First-principles data

The Al–P complex (Al_Si–P_Si) in tetragonal ZrSiO4 (zirconium silicate) (I4_1/amd, tetragonal) (ground-state configuration in each charge state) was studied in HSE (remark: not checked against measurements), where its (+1/0) CTL above the VBM equals 0.40 eV, its rate of change with pressure of ET − EV for the (+1/0) level equals -4 meV/GPa and its shift per unit pressure of the (+1/0) trap depth measured from the conduction band edge, EC − ET equals 32 meV/GPa.

Within rev-vdW-DF2, the reaction Ir(CH2CH)(C2H4)* → Ir(C2H4)* + CH2CH* on Ir(100) (remark: this method missed its lab check) is found to have a barrier height from the adsorbed reactant to the transition state of 0.28 eV.

SiH3Cl(ads) → SiH3(ads) + Cl(ads) on Si-terminated PtSi(011), axes b < a < c, at an Si precoverage of 15.8 nm⁻² (A = 1.58 nm²) was studied in harmonic transition-state theory on RPBE//rev-vdW-DF2 (remark: the search may have missed a lower arrangement of the layer), where its log10 γ at 300 °C, γ = reaction probability per gas-surface collision equals -9.9.

gaseous Li(dmae) (name: (2-dimethylaminoethoxo)lithium) was studied in G0W0@ωB97X-D3(BJ)//ωB97X-D3(BJ), where its EB of occupied level 1 (numbered from the HOMO, degenerate levels grouped) equals 7.8 eV.

A Zn atom (bonded to 4 O; 3.20 Å from the defect) at an O vacancy holding one H (charge -1; as H on metal; the missing O was bonded to 2 In and 1 Ga; nearest metals In at 2.0 Å, In at 2.1 Å, Ga at 2.1 Å, Zn at 2.7 Å and Zn at 3.2 Å) in amorphous 2:1:1 indium-gallium-zinc oxide was studied in LAK on r2SCAN geometries (remark: such values missed their lab check; a learned potential made the glass; it may ionize in a larger cell; metals trap two of the electrons, and in HSE06 such forms are almost never as stable as charge +1), where its electric quadrupole interaction constant C_Q(⁶⁷Zn) equals 35.1 MHz.

Within RPBE, Bi at the Σ9 (111)/(-1-15)[1-10] asymmetric tilt grain boundary in fcc Cu (one solute atom per 1.00 nm²) (remark: only its sign in r2SCAN was checked against measurements) is found to have a solute-induced change in the work of separation per solute atom in the Rice-Wang model, solute staying where cleavage leaves it (negative = embrittling) of -1.35 eV.

A Ga atom (bonded to 4 O; 3.07 Å from the defect) (the higher in coupling of 2 such) at an O vacancy (charge +2; the missing O was bonded to 1 Ga and 2 Zn; nearest metals Zn at 2.3 Å, Zn at 2.4 Å, Zn at 2.9 Å, Ga at 3.0 Å and Ga at 3.1 Å) in amorphous 1:3:6 indium-gallium-zinc oxide was studied in r²SCAN (remark: such values missed their lab check; a learned potential made the glass; includes a lasting rearrangement of the glass), where its ⁷¹Ga QCC (C_Q) equals 17.9 MHz and its EFG asymmetry parameter η equals 0.62.

Within RPBE//rev-vdW-DF2, SiIN(C(CH3)(NCH(CH3)2))(CH(CH3)2)* decomposition to SiI* and iPr-amd* on CoSi2(110) with Co/Si termination (iPr-amd: N,N'-diisopropylacetamidinate) (remark: not checked against measurements) is found to have a ΔrE for separately adsorbed species of -0.96 eV.

The recoil ejection of TiF from the surface of initially bare TiN(100), with N replaced by 3 F at 5.6 per nm² (collective outward surface-normal kick of TiF, 1 Ti-N and 3 Ti-F substrate bonds, Ti 0.74 Å below the highest atom, 0.71 nm² cell, 0 K) was studied in r²SCAN, where its bond length d_Ti–N to the substrate before the impulse equals 1.93 Å, its mean Ti-F bond length between it and the substrate before the kick equals 1.98 Å, its Ti-F bond length within the group before the kick equals 1.79 Å, its net charge of the group from Bader analysis before the impulse equals 1.44 e, its QTAIM charge of the kicked Ti atom prior to the kick equals 2.07 e and its pre-recoil average Bader net charge of the fluorine atoms bonded to it equals -0.71 e.

Sb/GaN(10-10) (single adatom, bare surface) was studied in transition-state theory on HSE06//r2SCAN+rVV10 with r2SCAN+rVV10's prefactor (remark: the same calculation in r2SCAN+rVV10 missed its lab check on barriers; assumes that the spin changes freely along the path), where its site-to-site jump frequency per path along the easiest direction at 25 °C equals 3.6e-05 s⁻¹, its site-to-site jump frequency per path along the easiest direction at 100 °C equals 0.088 s⁻¹, its site-to-site jump frequency per path along the easiest direction at 250 °C equals 640 s⁻¹ and its site-to-site jump frequency per path along the easiest direction at 400 °C equals 88000 s⁻¹.

Within RPBE on rescaled r2SCAN geometries, a free-standing 0.75 nm thick (101) film of CuAl2 (I4/mcm) (12 atomic layers, both faces Al-terminated and cut 0.34 Å above the next Cu layer, with 4.3 Cl atoms/nm² adsorbed in an ordered layer on the top face) is found to have a Fermi-level DOS normalized per conductor atom of 0.465 states/(eV atom).

An O atom (bonded to 2 In and 2 Zn; 2.59 Å from the defect) at an O vacancy holding one H (charge +1; as H on metal; the missing O was bonded to 3 In and 1 Zn; nearest metals In at 2.0 Å, In at 2.3 Å, Zn at 2.6 Å, In at 2.7 Å and In at 3.6 Å) in amorphous In-Zn oxide (In:Zn = 1:3) was studied in r²SCAN (remark: such values missed their lab check; a learned potential made the glass), where its ¹⁷O quadrupolar coupling constant C_Q equals -3.36 MHz and its EFG asymmetry parameter η equals 0.18.